According to DFT (r2SCAN), Y5ScAs6 (space group C2/m) has a volume of 24.0 Å³/atom.
According to DFT (r2SCAN), SrPd5Au7 (space group Imm2, #44) has a volume of 18.1 Å³/atom.
At the DFT (r2SCAN) level, Y3PtSi3 (space group Imm2, #44) shows a volume of 21.2 Å³/atom.
According to r²SCAN+U, LaU2O7 (space group P21/m, #11) has a volume of 13.6 Å³/atom.